Calculated properties

[PBEsol] 18R-ZnS (R3m), +1% [0001] uniaxial strain: average transverse strain = -0.241 %
[PBEsol] Bi₄P₂Te₅Se (P3m1), +1% isotropic strain within the (101̄0) plane: volume = 29 Å3/atom
[PBE] MgGeN₂ (P3m1), +0.5% isotropic strain within the (0001) plane: volume = 12 Å3/atom
[PBEsol] ordered MnP₀.₅As₀.₅ (Pmn2₁), +3% isotropic strain within the (001) plane: calculated bandgap energy = 0.0 eV
[LDA] Re₃Co₅ (Pmm2): heat of formation = 0.0 eV per atom
[r2SCAN] Ta2NbN3 (P3m1): volume = 13 Å3/atom
[HSE06] Ga₅PAs₃Sb (Cm), using the In₅PAs₃Sb cell parameters (remark: doubtful: the step to a band edge, which was taken from another method's bands, may not hold here): calculated bandgap energy = 0.0 eV
[GFN1-xTB (tight binding)] W₆Mo (Fmmm), -2% isotropic strain within the (010) plane: elastic strain energy = 22.70 meV per atom, mean in-plane stress σ_∥ (positive = tensile) = -11.12 GPa
[PBEsol] half-Heusler LuNiBi (F4̄3m), -1% isotropic strain within the (001) plane: volume = 21 Å3/atom
[EAM (force field)] CoCu3 (I4/mmm): frequency of the lowest Γ-point optical mode (negative values denote imaginary frequencies) = 183.1 1/cm
[PET-OMAD-S+D3(BJ) (machine-learned potential)] Al₃P₂As (Imm2): G_H = 39.55 GPa, VRH-averaged elastic modulus E = 102.2 GPa, Poisson's ratio ν_H in the Hill approximation = 0.292, H_V (empirical estimate) = 5.972 GPa, aggregate compressional wave velocity V_P = 6.790 km/s, aggregate shear-wave velocity V_S = 3.683 km/s
[PBE+D3] GaTe, 2D form: electron affinity (EA) = 3.8 eV
[LAK] Ta₂O₅ (Cm), applied [001]–[010] shear of +0.75%: CBM effective mass = 2.58 mₑ
[PW91] SnSeTe, 2D form, +3.6% in-plane biaxial strain (remark: doubtful: the gap is so narrow that the bands may be crossed or inverted): calculated bandgap energy = 0.1 eV
[PBE] CrVPt₂Cd₂ (Cm): crystal density = 9.916 g cm⁻³, mean nearest-neighbour distance = 2.661 Å, a = 7.703 Å, b-axis length = 4.386 Å, lattice parameter c = 7.606 Å, β (conventional cell) = 110.6 degrees
[r2SCAN] CrO (P42/mmc), +0.8% biaxial strain in the (001) plane: net magnetization = 0.0 Bohr magnetons per atom